First-principles data

amorphous indium gallium zinc oxide with an atomic ratio of In:Ga:Zn = 2:1:2, In atom (neighbours O at 2.10, 2.14 and 2.17 Å; nearest metal Ga at 2.96 Å; 1.73 Å from the defect) with the most spin in its sphere at an O vacancy holding one H (charge 0; as H on metal; the missing O was bonded to 2 In and 1 Ga; nearest metals Ga at 1.6 Å, In at 1.7 Å, Ga at 3.3 Å, In at 3.4 Å and Zn at 3.5 Å); HSE06 on r2SCAN geometries (remark: not checked against measurements; a learned potential made the glass; it may ionize in a larger cell; this method's Ga and In couplings were 30 to 70% too small in two measured radicals; the isotropic part lacks core polarization; this form is never the stable one in HSE06); isotropic ¹¹⁵In hyperfine coupling: 6476 MHz; principal ¹¹⁵In hyperfine value (smallest in size): 6380 MHz; principal ¹¹⁵In hyperfine value (middle in size): 6384 MHz; principal ¹¹⁵In hyperfine value (largest in size): 6666 MHz